PBE run on Mn2STe (R3m) finished: average volume per atom = 26.5 Å³ per atom